Simulation summary

Q: What does r2SCAN meta-GGA give for the N 1s core level of rhombohedral ZnTi2N [R-3m] (reference: TiN, in space group 225)?
A: The binding energy relative to the Fermi level is 397.36 eV, the XPS chemical shift is 0.19 eV, the initial-state component of the XPS chemical shift is 0.06 eV and the final-state contribution to the core-level shift is 0.14 eV.

Q: What does r2SCAN meta-GGA give for the Ge 3d core level of tetragonal Hf3Ge2 [P4/mbm] (reference: germanium, in space group 227)?
A: The binding energy relative to the Fermi level is 28.28 eV, the XPS chemical shift is -1.08 eV, the initial-state component of the XPS chemical shift is -0.83 eV and the final-state contribution to the core-level shift is -0.25 eV.